| formula | system | theory | remark | log10 of the equilibrium fractional coverage of the molecular (non-dissociated) precursor state at 250 °C, ignoring its reactions |
|---|---|---|---|---|
| clean W(110) | H2O adsorbed on a full inhibitor layer of butylamine (bound by BuNH2 → C4H10N* + ½ H2; 6.1 per nm²), 1.48 nm² cell, gas at 10 Pa | transition-state theory on rev-vdW-DF2//r2SCAN+rVV10 | r2SCAN+rVV10 missed its lab check on layers' densities and losses | -8.0 |
| pristine TiN(100) | tricarbonyl(trimethylenemethane)ruthenium adsorbed on a full inhibitor layer of butanoic acid (bound by nPrCOOH → C4H7O2* + ½ H2; 5.6 per nm²), 1.78 nm² cell, gas at 10 Pa | transition-state theory on r2SCAN+rVV10 | not checked against measurements; its electronic state is in doubt; with estimated vibrations | -9.9 |
| a-SiO₂ with a surface OH coverage of 4.1 per nm² | (cyclopentadienyl)tris(dimethylamido)hafnium adsorbed on a full inhibitor layer of (dimethylamino)dimethyl(octyl)silane (bound by SiMe2(nOct)(NMe2) + H* → SiC10H23* + C2H7N; 2.8 per nm²), less one molecule per cell,, 1.45 nm² cell, gas at 10 Pa | transition-state theory on rev-vdW-DF2//r2SCAN+rVV10 | not checked against measurements; a better pose may have been missed; one patch of a glass that a learned potential made; the reference layer relaxed to a lower form; the slab has a lower form; with estimated vibrations | -8.7 |
| a-HfO₂ with a surface OH coverage of 6.7 per nm² | tetraisopropoxohafnium adsorbed on a full inhibitor layer of aniline (bound by aniline + OH* → C6H6N* + H2O; 4.2 per nm²), less one molecule per cell,, 1.19 nm² cell, gas at 10 Pa | transition-state theory on optB88-vdW//r2SCAN+rVV10 | not checked against measurements; crowded by its periodic images; one patch of a glass that a learned potential made; with estimated vibrations | -3.3 |